Simulation summary

[rev-vdW-DF2//r2SCAN+rVV10] bare (0001) face of ruthenium, reaction Ru(dmbd)(CO)3 → C9H9O3Ru* + H* (by C-H scission; Ru(dmbd)(CO)3 = tricarbonyl(2,3-dimethylbutadiene)ruthenium) at a full inhibitor layer of acetic acid (bound by AcOH → C2H3O2* + ½ H2; 7.6 per nm²), less one molecule per cell,, 1.57 nm² cell (remark: not checked against measurements): transition-state energy (relative to the separated reactants) = 1.82 eV, activation barrier (from the adsorbed state) = 2.19 eV, shift of the transition-state energy by the inhibitor (inhibited less uninhibited surface, each at its best site) = 5.00 eV
[r2SCAN+rVV10] bare (110) face of tungsten, reaction [C4H7O]* + Hf(MeCp)2Me(OMe) → Me* + [C4H7O]Hf(MeCp)2(OMe)* (Hf(MeCp)2Me(OMe) = methoxo(methyl)bis(methylcyclopentadienyl)hafnium) at a full inhibitor layer of butanal (bound by butanal → C4H7O* + ½ H2; 4.0 per nm²), less one molecule per cell,, 1.48 nm² cell (remark: not checked against measurements; from a constrained structure, not a true saddle): transition-state energy (relative to the separated reactants) = 0.03 eV, activation barrier (from the adsorbed state) = 1.16 eV
[HSE06-D3(BJ)//r2SCAN+rVV10] OH-terminated amorphous HfO2 (6.7 OH nm⁻²), reaction Hf(NMe2)4 → HfC8H24N4(H)* (in which the surface's O-H bond parts, with what it took from the surface in brackets; Hf(NMe2)4 = tetrakis(dimethylamido)hafnium) at a full inhibitor layer of aniline (bound by aniline + OH* → C6H6N* + H2O; 4.2 per nm²), 1.19 nm² cell (remark: not checked against measurements; one patch of a glass that a learned potential made): transition-state energy (relative to the separated reactants) = 0.78 eV, activation barrier (from the adsorbed state) = 1.57 eV, shift of the transition-state energy by the inhibitor (inhibited less uninhibited surface, each at its best site) = 3.25 eV
[r2SCAN+rVV10] amorphous Al2O3 with 7.2 OH per nm², reaction Mo(CO)6 → Mo(CO)5* + CO at a full inhibitor layer of trichloro(propyl)silane (bound by Si(nPr)Cl3 + H* → SiC3H7Cl2* + HCl; 2.7 per nm²), 1.11 nm² cell (remark: not checked against measurements; a higher saddle may lie on the way; one patch of a glass that a learned potential made; the slab has a lower form): transition-state energy (relative to the separated reactants) = 2.80 eV, activation barrier (from the adsorbed state) = 3.51 eV
[r2SCAN on r2SCAN+rVV10 geometries] borophosphosilicate glass with three B and two P to 14 Si (modelled as Si28B6P4O75), reaction P=O + NH3 → P(NH2)-OH of one molecule with one P=O bond, at one 1.45 Å bond picked as typical, with the attacked P bonded to O at 1.45, O at 1.56, O at 1.57 and O at 1.58 Å, and the double bond's O to 1 P (remark: barely checked against measurements; the glass is a bond-switching model; probably about 0.2 eV too low, to judge by coupled cluster on molecules): transition-state energy (relative to the free gas and the empty glass) = 1.55 eV, activation barrier (from the molecule's lowest state beside the bond) = 1.73 eV
[HSE06-D3(BJ)//r2SCAN+rVV10] amorphous SiO2 with 4.1 OH per nm², reaction O-[C4H12NSi]* + HfCp2Me2 → O-Hf(C5H5)2Me* + [C4H12NSi]Me (HfCp2Me2 = bis(cyclopentadienyl)dimethylhafnium) at a full inhibitor layer of bis(dimethylamino)dimethylsilane (bound by SiMe2(NMe2)2 + H* → SiC4H12N* + C2H7N; 2.1 per nm²), less one molecule per cell,, 1.45 nm² cell (remark: not checked against measurements; a higher saddle may lie on the way; from a constrained structure, not a true saddle; one patch of a glass that a learned potential made; the reference layer relaxed to a lower form; the slab has a lower form): transition-state energy (relative to the separated reactants) = 2.16 eV, activation barrier (from the adsorbed state) = 3.09 eV
[ωB97M-V//r2SCAN+rVV10] amorphous Ta2O5 with 4.7 OH per nm², reaction MoF6 → MoF5* + F* (with one of the surface's O pulled off it and onto the Mo in the product's settled form), 1.27 nm² cell (remark: r2SCAN+rVV10 missed its lab check on barriers; one patch of a glass that a learned potential made; the slab has a lower form): transition-state energy (relative to the separated reactants) = -0.98 eV
[r2SCAN on r2SCAN+rVV10 geometries] Si-rich a-SiN:H with 13 at.% H (Si52N56H16 model), reaction Si-Si + H2O → Si-OH + H-Si of one molecule with one Si-Si bond, at one 2.58 Å bond picked as typical, with the attacked Si bonded to 3 N and 1 Si, and the leaving Si to 3 N and 1 Si at angles of 100°, 117° and 123° to the bond (remark: barely checked against measurements; the glass is a bond-switching model; other bonds change too; probably about 0.2 eV too low, to judge by coupled cluster on molecules; the highest of 2 saddles): transition-state energy (relative to the free gas and the empty glass) = 1.87 eV, activation barrier (from the molecule's lowest state beside the bond) = 1.42 eV